Calculated properties

| Formula | Space group | Functional | Remark | Formation energy from the elements [eV atom⁻¹] |
|---|---|---|---|---|
| tetragonal NbRuSi2 | P4/nmm | PET-OMat-S (machine-learned potential) | - | -0.39 |
| rhombohedral In4Ga3Sb2As5 | R3m | PET-OMAD-S (machine-learned potential) | - | -0.18 |
| tetragonal BaAuIn3 | I4mm | AM05 | - | -0.51 |
| ZrPt2S5Se | P3m1 | LAK | doubtful: it includes the strain energy of another functional's geometry | -0.84 |
| rhombohedral In3Al2P4Sb | R3m | DFT-PBEsol | - | -0.23 |
| rhombohedral Hg2Zn2SSe3 | R3m | MACE-MPA-0 (machine-learned potential) | - | -0.43 |
| Cd2SiGeP2Bi2 | C2 | r2SCAN+D3(BJ) | - | 0.06 |
| MgHg5ZnTe7 | R3m | MACE-MPA-0 (machine-learned potential) | - | -0.32 |